r²SCAN molecular dynamics gives a lattice Ge atom given an initial recoil energy in cubic germanium (Ge) (Fd-3m, No. 227) (E_PKA = 9.95 eV, single run, coordination 4 Ge, 144-atom box, 0 K, recoil angle ≈3° to [-1-1-1] and 69° to a PKA-to-neighbor bond vector, impact parameter b = 2.1 Å for Ge 4.2 Å ahead) a time at which the potential energy reaches its maximum of 164.5 fs, a distance between the recoiling atom and its original site at the time of maximum PE of 4.00 Å and a minimum Ge–Ge pair separation r_min attained in the simulation box of 2.31 Å.
r²SCAN molecular dynamics gives a lattice Ge atom given an initial recoil energy in cubic SiGe (F-43m, No. 216) (17.2 eV PKA bonded to 4 Si, 144-atom supercell, 0 K, recoil along [-0.08 -1 -0.75], 33° from the direction to a bonded neighbor, impact parameter 0.6 Å relative to the Ge atom 3.9 Å ahead, single trajectory) a time at which the potential energy reaches its maximum of 111.1 fs, a distance between the recoiling atom and its original site at the time of maximum PE of 2.88 Å, a minimum Ge–Ge pair separation r_min attained in the simulation box of 2.02 Å, a d_min(Ge–Si) reached in the cell of 1.87 Å and a minimum Si–Si pair separation r_min attained in the simulation box of 2.11 Å.
r²SCAN molecular dynamics predicts that a lattice N atom given an initial recoil energy in silicon nitride (Si3N4) (beta-Si3N4, struck atom on a threefold rotation axis, 3 bonds to Si, box of 182 atoms at 0 K, initial kinetic energy 17.2 eV directed away from one bonding partner at approx. 3° to the bond line, 58° from the vector to a bonded atom, polar angle 92° from c, N atom 2.5 Å ahead and 1.2 Å off the recoil line, single simulation) has a time at which the potential energy reaches its maximum of 55.8 fs, a distance between the recoiling atom and its original site at the time of maximum PE of 2.52 Å, a minimum N–N pair separation r_min attained in the simulation box of 1.31 Å, a d_min(N–Si) reached in the cell of 1.49 Å and a minimum Si–Si pair separation r_min attained in the simulation box of 2.44 Å.
r²SCAN molecular dynamics gives a lattice Si atom given an initial recoil energy in cubic silicon (Si) (Fd-3m, No. 227) (E_PKA = 15.7 eV, single run, coordination 4 Si, 144-atom box, 0 K, recoil angle ≈3° to [221] and 19° to a PKA-to-neighbor bond vector, impact parameter b = 0.8 Å for Si 2.2 Å ahead) a time at which the potential energy reaches its maximum of 91.2 fs, a distance between the recoiling atom and its original site at the time of maximum PE of 2.31 Å and a minimum Si–Si pair separation r_min attained in the simulation box of 1.66 Å.
r²SCAN molecular dynamics gives a lattice As atom given an initial recoil energy in cubic gallium arsenide (GaAs) (F-43m, No. 216) (14.3 eV PKA bonded to 4 Ga, 144-atom supercell, 0 K, recoil along [0.75 0.4 1], 54° from the direction to a bonded neighbor, impact parameter 1.3 Å relative to the As atom 3.8 Å ahead, single trajectory) a time at which the potential energy reaches its maximum of 169.8 fs, a distance between the recoiling atom and its original site at the time of maximum PE of 4.55 Å, a minimum As–As pair separation r_min attained in the simulation box of 2.15 Å, a d_min(As–Ga) reached in the cell of 2.09 Å and a minimum Ga–Ga pair separation r_min attained in the simulation box of 2.46 Å.
r²SCAN molecular dynamics gives a lattice N atom given an initial recoil energy in hexagonal aluminum nitride (AlN) (P63mc, No. 186) (wurtzite, coordinated by 4 Al, 192-atom supercell at 0 K, recoil direction about 3° from [10-10] and 59° from the direction to a bonded neighbor, impact parameter 0.5 Å with the Al atom 3.6 Å ahead, single trajectory at a recoil energy of 15.7 eV) a time at which the potential energy reaches its maximum of 42.3 fs, a distance between the recoiling atom and its original site at the time of maximum PE of 2.57 Å, a minimum Al–Al pair separation r_min attained in the simulation box of 2.68 Å, a d_min(Al–N) reached in the cell of 1.57 Å and a minimum N–N pair separation r_min attained in the simulation box of 1.41 Å.
r²SCAN molecular dynamics predicts that a lattice O atom given an initial recoil energy in cubic magnesium oxide (MgO) (Fm-3m, No. 225) (E_PKA = 74 eV, single run, coordination 6 Mg, 184-atom box, 0 K, recoil angle ≈3° to [211] and 33° to a PKA-to-neighbor bond vector, impact parameter b = 1.1 Å for Mg 1.8 Å ahead) (remark: the pseudopotentials are a few % off in the closest collision) has a time at which the potential energy reaches its maximum of 54.3 fs, a distance between the recoiling atom and its original site at the time of maximum PE of 5.45 Å, a minimum Mg–Mg pair separation r_min attained in the simulation box of 1.31 Å, a d_min(Mg–O) reached in the cell of 1.08 Å and a minimum O–O pair separation r_min attained in the simulation box of 1.33 Å.
r²SCAN molecular dynamics gives a lattice Si atom given an initial recoil energy in hexagonal silicon carbide (SiC) (P63mc, No. 186) (single 24.8 eV recoil event, 4H structure, one of the nonequivalent lattice sites, 4-fold coordinated by C, 192-atom simulation cell, T = 0 K, initial velocity ~3° from directly away from a bonded atom, at 69° to a nearest-neighbor direction and 69° to the c-axis, aimed 1.6 Å wide of the C atom 3.2 Å ahead) a time at which the potential energy reaches its maximum of 48.5 fs, a distance between the recoiling atom and its original site at the time of maximum PE of 3.01 Å, a minimum C–C pair separation r_min attained in the simulation box of 2.65 Å, a d_min(C–Si) reached in the cell of 1.62 Å and a minimum Si–Si pair separation r_min attained in the simulation box of 1.97 Å.
r²SCAN molecular dynamics predicts that a lattice O atom given an initial recoil energy in alumina (Al2O3) (corundum phase, site bonded to 4 aluminum atoms, 190-atom box at 0 K, one simulation with 32.6 eV transferred to the atom, knock-on in the [1 -0.64 -0.36 -0.5] direction, 54° from head-on with a bonded neighbor, initial line of flight missing the oxygen atom 2.6 Å ahead by 0.7 Å) has a time at which the potential energy reaches its maximum of 60.0 fs, a distance between the recoiling atom and its original site at the time of maximum PE of 3.55 Å, a minimum Al–Al pair separation r_min attained in the simulation box of 2.47 Å, a d_min(Al–O) reached in the cell of 1.53 Å and a minimum O–O pair separation r_min attained in the simulation box of 1.24 Å.